Calculated properties

The reaction 1/2 O2(g) → O(surface) on H-terminated Ge(111) (one H per top Ge) with 14.4 O per nm² adsorbed (1.25 nm² supercell) was studied in RPBE//r2SCAN+rVV10 (remark: r2SCAN+rVV10 missed its lab check on metals; a rebuilt layer, which a real surface needn't reach), where its mean reaction energy (from zero up to this coverage) equals -2.13 eV and its mean reaction energy (from 7.2 per nm² up to this coverage) equals -1.96 eV.